{"formula": "beta1-trinickel silicide", "xc": "DFT (r2SCAN)", "calculated energy gap [eV]": 0.00, "observed": "band gap 0 eV (metallic, no gap)"}
{"formula": "K₂Se₃ (dipotassium triselenide)", "sg": "Cmc2₁, No. 36", "case": "ε_biax = -3% in the (010) plane, all other strains zero", "xc": "HSE06@PBE", "calculated energy gap [eV]": 1.36}
{"formula": "monoclinic sodium nickel dioxide", "xc": "DFT (r2SCAN)", "remark": "doubtful: the gap is so narrow that the bands may be crossed or inverted", "calculated energy gap [eV]": 0.12}
{"formula": "Mg2AlVO6", "sg": "Cc", "xc": "PBEsol0", "calculated energy gap [eV]": 5.31}